First-principles data

When BAs (F-43m) with Zn on 3.12% of the B sites (1.1×10²¹ cm⁻³) (periodic array of neutral dopants, at the undoped r2SCAN lattice, no spin-orbit coupling) is calculated with HSE06 on r²SCAN geometries (remark: not checked against measurements), the energy shift of the top of the valence band on doping, with the cores of the host atoms lined up is 0.270 eV, the VBM spectral weight is 85 %, the VBM weight on Zn is 5.0 %, the doping-induced conduction band edge shift (aligned at the host cores) is 0.066 eV, the spectral weight P_Km(k) of the conduction band edge state is 97 % and the Zn contribution to the conduction band minimum is 1.5 %. We ran r2SCAN on an O atom (bonded to 2 In and 1 Ga; 3.34 Å from the defect) at interstitial H (charge +1; as a hydroxyl; nearest metals Ga at 2.3 Å, In at 2.4 Å, Ga at 2.6 Å, In at 3.0 Å and In at 3.4 Å) in a-In-Ga-O (cation ratio In:Ga = 2:1) (remark: not checked against measurements; a learned potential made the glass; without the cell's charged background, about 0.2 eV higher per unit of positive charge; with the core hole its sign may differ) and found that its O 1s binding energy shift in the initial-state approximation, relative to the O mean in the pristine film is 0.07 eV and its initial-state O 1s core-level binding energy shift relative to the same atom in the defect-free structure is -0.06 eV. We ran harmonic transition-state theory on r²SCAN+rVV10//rev-vdW-DF2 on *CH2CH(CH2)O → *CH2CHCH2 + *O over Rh(100) (remark: the same calculation in rev-vdW-DF2 missed its lab check on barriers) and found that its log10(k_f/s⁻¹) at 200 °C is 6.5, its log10(k_f/s⁻¹) at 300 °C is 7.8, its log10(k_f/s⁻¹) at 400 °C is 8.7 and its log10 of the reverse rate coefficient in s⁻¹ per surface site at 300 °C, for unit coverages of the reacting species is -0.7. When C on Si's site next to Hf on Si's site in beta-Si3N4 in P63/m (charge -3, spin 1/2, about C1 symmetry, nucleus: Si with 4 N at 1.77 to 1.91 Å and 1 C at 1.93 Å, 1.93 Å from the atom with the most spin) is calculated with r²SCAN on HSE06 geometries (remark: the isotropic part lacks core polarization), the isotropic HFCC of ²⁹Si is 19.7 MHz and the A_dip(²⁹Si) (A∥ = A_iso + 2A_dip) is 1.53 MHz.